Within rev-vdW-DF2, a Sb atom occupying a S lattice site (site 4 of 8) in trigonal TaWMo2S8 [P3m1, trigonal] (4.17% Sb) (remark: doubtful: the average over energy may be far from the value at the Fermi level itself, and can even change the other way) is found to have a DOS within ~0.4 eV of EF of 0.196 states/eV per atom.